First-principles data

formula & case & functional & remark & number of contacts from film Al to electrode Mo, normalized by interface area [per nm²] & min. contact length (film Al to electrode Mo) [Å] & average Al–Mo contact length (Al in the film, Mo in the electrode) [Å] \\
\hline
a shorted capacitor of wurtzite Al0.67Sc0.33N (0001) between Mo(110) electrodes & 8 cation planes thick, ordered alloy with zigzag chains of the rarer cation, bcc Mo strained to fit the film, abrupt single-domain model, with 1/3 N added for each outermost cation at its top interface, polarized toward the top interface, at the interface that the polarization points toward & r²SCAN+rVV10 & not checked against measurements & 9.6 & 2.98 & 3.11 \\